Simulation summary

pristine RuAl (110) facet, surface Ru atom (bonded to 6 Al and 4 Ru, and to Ru of the adsorbate; 0.1 Å above the adsorbate-free surface's top heavy atom; Ru-Al 2.53 to 2.63 Å, Ru-Ru 2.98 to 3.10 Å, Ru-adsorbate Ru 3.02 Å) beside intact adsorbed (benzene)(1,3-cyclohexadiene)ruthenium, adsorption density 1.00 nm⁻²; PBEsol ΔSCF on r2SCAN+rVV10 geometries (remark: its lab check passed, but had no case like this; partly dissociated, with a bond stretched by over 18%; at best metastable, as a reacted form is lower); binding energy offset of the ruthenium 3d5/2 photoemission peak from the substrate's own peak: 0.00 eV